Compound	Symmetry	Case	Theory	Remark	Substitutional energy [eV]
TiPt2Se3Te3	P3m1, #156	Cl replacing Te (Cl_Te) (site 3 of 3), 1 of 12 replaced	SevenNet-l3i5 (machine-learned potential)	doubtful: it includes the strain energy of another functional's geometry	0.27
Pb5SnS3Se3	Pmm2, #25	P replacing S (P_S) (site 1 of 3), 1 of 12 replaced	HSE06 hybrid DFT	doubtful	1.80
Mg3Pb4S3Se4	Cm, #8	As replacing Se (As_Se) (site 4 of 4), 1 of 12 replaced	SevenNet-l3i5 (machine-learned potential)	-	1.33
Sc-Ni-Zn compound ScNi2Zn10	P-1, #2	Co replacing Ni (Co_Ni), 1 of 4 replaced	MACE-MPA-0 (machine-learned potential)	-	0.50
Hf6ZrN7	C2/m	S substituting for N (site 3 of 4), 1 in 21	HSE06 hybrid DFT	-	2.59
D019 Ti3In	P63/mmc, #194	Co replacing Ti (Co_Ti), 1 of 18 replaced	DFT (PBEsol)	-	0.62
In4HgSeTe2	P2/m, #10	Sb replacing Hg (Sb_Hg), 1 of 4 replaced	r2SCAN+SOC	-	-0.10
plumboselite (Pb3SeO5)	Cmc21, #36	Te replacing Se (Te_Se), 1 of 4 replaced	MS-PBEl	doubtful: it includes the strain energy of another functional's geometry	-0.40
Ti-Ru-Al compound Ti3Ru8Al5	I4mm, #107	Zn replacing Al (Zn_Al) (site 1 of 5), 1 of 10 replaced	HSE06 hybrid DFT	-	2.16
V3CoNi2Si3 (vanadium cobalt nickel silicide)	P3m1, #156	As replacing Si (As_Si) (site 2 of 3), 1 of 12 replaced	DFT (PBEsol)	doubtful: the cells may be in different spin or electronic states, so their differences needn't come from the stated change	0.41
Zr2TiGeO8	I-4	Sb substituting for Ge, 1 in 4	SCAN+rVV10	doubtful: it includes the strain energy of another functional's geometry	3.16
Ti3C2Si MAX phase	-	Nb replacing Ti (Nb_Ti) (3-fold site), 1 of 24 replaced	MACE-MPA-0 (machine-learned potential)	-	0.29
EuIrAl4Si2	P4/mmm	Sr substituting for Eu, 1 in 4	DFT (PBEsol)	-	0.52
Na3PuO4	Fmmm	Ce substituting for Pu, 1 in 4	DFT (PBEsol)	-	0.24
MoN (molybdenum nitride)	P63/mmc, #194	Zr replacing Mo (Zr_Mo) (site 1 of 2), 1 of 36 replaced	BEEF-vdW	doubtful: it includes the strain energy of another functional's geometry	-2.28
BaAu2SnS4 (barium gold tin sulfide)	C2221, #20	In replacing Sn (In_Sn), 1 of 4 replaced	r2SCAN meta-GGA	-	0.18
Sc8As3PSe4	R-3m, #166	Cl replacing Se (Cl_Se) (site 1 of 2), 1 of 8 replaced	PET-OMAD-S (machine-learned potential)	-	0.52
Ca-Nb-Ru compound CaNb2Ru3	P4/mmm, #123	Au replacing Ru (Au_Ru) (14-fold site), 1 of 12 replaced	DFT (PBEsol)	-	1.00
ordered ZnGe0.5Si0.5P2	I-4, #82	Sn replacing Si (Sn_Si), 1 of 4 replaced	HSE06 hybrid DFT	doubtful: it includes the strain energy of another functional's geometry	0.75
Ca-Pd-Ga compound CaPd4Ga6	P-6m2, #187	Au replacing Pd (Au_Pd) (9-fold site), 1 of 12 replaced	r2SCAN meta-GGA	-	0.72
Sc-Rh-Au compound ScRhAu2	P4/mmm, #123	Hf replacing Sc (Hf_Sc), 1 of 8 replaced	r2SCAN+SOC	doubtful: it includes the strain energy of another functional's geometry	0.68
PtTe (platinum telluride)	R-3m, #166	Zn replacing Pt (Zn_Pt), 1 of 14 replaced	r2SCAN meta-GGA	doubtful: it includes the strain energy of another functional's geometry	0.93
Ta3Al2C	P4132	F substituting for C, 1 in 4	PET-MAD-S 1.6 (machine-learned potential)	-	-0.02
ZrCo6Ge6	Immm	As substituting for Ge (site 3 of 3), 1 in 12	DFT (PBEsol)	-	0.12
Ti6VSb2 (titanium vanadium antimonide)	P-62m, #189	Sn replacing Sb (Sn_Sb), 1 of 6 replaced	PET-OMAD-S (machine-learned potential)	-	0.52
V6PdSb (vanadium palladium antimonide)	Pm-3, #200	Ag replacing Pd (Ag_Pd), 1 of 4 replaced	DFT (PBEsol)	-	1.44
MgGa2Se2Te2	P1	Ca substituting for Mg, 1 in 5	PET-OMat-S+D3(BJ) (machine-learned potential)	-	-0.87
CdAs2	I4122	Au substituting for Cd, 1 in 8	DFT (PBEsol)	-	0.87
orthorhombic SiS2	Ibam	Li substituting for Si, 1 in 12	DFT (PBEsol)	doubtful: it includes the strain energy of another functional's geometry	1.96
L12 TaRh3	Pm-3m	Mn substituting for Rh, 1 in 24	r2SCAN meta-GGA	-	0.47
Hg3Zn4Te7	P1	Ga substituting for Zn (site 2 of 4), 1 in 8	PET-MAD-S 1.6 (machine-learned potential)	-	0.37
Pd-Al compound PdAl2	Fm-3m, #225	W replacing Pd (W_Pd), 1 of 16 replaced	HSE06 hybrid DFT	doubtful: it includes the strain energy of another functional's geometry	4.50